First-principles data

Crystal  Case  Functional  Remark  Quadrupole coupling C_Q of ¹¹⁵In [MHz]  Field-gradient asymmetry η
amorphous InGaZnO₄ with a low mass density of 5.24 g cm⁻³  In atom (with a share of the trapped electrons; neighbours O at 2.08, 2.12 and 2.15 Å; nearest metal In at 2.96 Å; 5.43 Å from the defect) at interstitial H (charge -1; as a hydroxyl; nearest metals Ga at 2.5 Å, In at 2.6 Å, Zn at 2.8 Å, In at 3.0 Å and In at 3.1 Å)  LAK on r2SCAN geometries  such values missed their lab check, which had only other elements; a learned potential made the glass; metals trap two of the electrons, and in HSE06 such forms are almost never as stable as charge +1  -265  0.30